First-principles data

compound, system, functional, remark, result
α-cristobalite SiO2(101) with 4.9 NH2 per nm², "etch step (*O)SiF3 + HF(g) + H2O(g) → *OH + H2O(g) + SiF4(g) (HF breaking the last Si-O back bond, with H2O as the proton's relay; once the site has reacted with 2 HF), 1.63 nm² cell", r2SCAN+rVV10, "the saddle covers only a later part of the step; the surface is metastable, as it has a lower form", "Si-F distance at the transition state (a bond that the reaction forms) 1.66 Å; transition-state O-H distance, shorter of the two bonds made 0.98 Å; O···H distance in the TS, longer of the two bonds that form 1.36 Å; scissile F–H bond length in the transition structure 2.03 Å; scissile O–H bond length in the transition structure 1.12 Å; scissile Si–O bond length in the transition structure 1.78 Å"
H-terminated Si(110) (one H per surface Si atom), "etch step (*Si)(*SiH)2SiCl + HF(g) → (*Si)(*SiH)SiClF + *SiH2 (HF breaking the Si-Si chain bond), 1.25 nm² cell", r2SCAN+rVV10, -, Si-F distance at the transition state (a bond that the reaction forms) 1.94 Å; Si-H distance at the transition state (a bond that the reaction forms) 1.69 Å; scissile F–H bond length in the transition structure 1.31 Å; TS bond distance of the Si–Si bond cleaved in the reaction 2.66 Å; lower bound on the magnitude of the TS imaginary frequency 881 1/cm
β-Si3N4(0001) with 6.0 × 10¹⁴ Cl/cm² and 6.0 × 10¹⁴ NH/cm², "etch step (*N)2(*NH)SiCl + HF(g) + H2O(g) → (*N)2(*NH)SiF + HCl(g) + H2O(g) (HF replacing Cl, with H2O as the proton's relay), 1.50 nm² cell", r2SCAN+rVV10, -, Si-F distance at the transition state (a bond that the reaction forms) 1.79 Å; O-H distance at the transition state (a bond that the reaction forms) 1.06 Å; Cl-H distance at the transition state (a bond that the reaction forms) 2.03 Å; scissile F–H bond length in the transition structure 1.37 Å; scissile O–H bond length in the transition structure 1.01 Å; scissile Si–Cl bond length in the transition structure 2.54 Å